Mg3Se4 [P-3m1], gap: HSE06, wavelength: 310, period: 100, width: 30, height: 150
functional: r2SCAN+rVV10 with the gap of HSE06, with independent particles
film RI at 310 nm: 2.70
extinction coefficient k of the film at 310 nm: 0.67